Within r²SCAN+U, Pr2NiZrO6 (P21/c, monoclinic) is found to have a Zr quadrupolar coupling magnitude of 7.23 MHz and a position of the highest-frequency peak in the zirconium NQR spectrum of 1.98 MHz.
Ba2SnBi2 (Cmc21, orthorhombic) was studied in r²SCAN+rVV10, where its calculated E_gap equals 0.12 eV.
Within DFT (r2SCAN), La3MgRh8 (R3m) is found to have a 5d orbital population per La atom (occupied states) of 2.3, a barycentre of the filled part of the La 5d band referenced to the Fermi energy of -2.57 eV, a 4f orbital population per La atom (occupied states) of 0.2, a barycentre of the filled part of the La 4f band referenced to the Fermi energy of -1.75 eV, a 4d orbital population per Rh atom (occupied states) of 8.3 and a barycentre of the filled part of the Rh 4d band referenced to the Fermi energy of -2.29 eV.
C12H10BiBr3N2 (P-1, triclinic) was studied in r²SCAN+rVV10, where its ΔEf equals -0.11 eV atom⁻¹.
La2Pd3Zn6 (P-62m, hexagonal) was studied in DFT (r2SCAN) (remark: metallic, and in good metals electrons carry most of the heat), where its ratio of bulk modulus to shear modulus equals 4.01, its longitudinal wave speed cL equals 3.74 km s⁻¹, its sound velocity vT (shear mode) equals 1.62 km s⁻¹, its Debye velocity equals 1.83 km s⁻¹, its Debye temperature θD equals 204 K and its minimum lattice thermal conductivity equals 0.54 W/mK.
Within r²SCAN+rVV10, CrPS3 (Pnma) is found to have an average partial charge on chromium by Bader partitioning of 1.38 e, an average partial charge on phosphorus by Bader partitioning of 0.81 e and an average partial charge on sulfur by Bader partitioning of -0.73 e.
Within DFT (r2SCAN), TiV4W (F-43m) is found to have a volume per atom of 14.3 Å³/atom.
Within DFT (r2SCAN), LaGa4 (Imma, orthorhombic) is found to have a real dielectric function ε1(633 nm) of -19 and an Im(ε) at 633 nm of 30.